First-principles data

Ni2Ge(BO3)2 in R-3 by r2SCAN+U+rVV10 => E(VB) − E(VB−1) in the spin channel of the valence-band maximum 1.00 eV
K2AgCl4 in P4/mmm, No. 123 by r2SCAN+rVV10 => E(VB) − E(VB−1) in the spin channel of the valence-band maximum 1.05 eV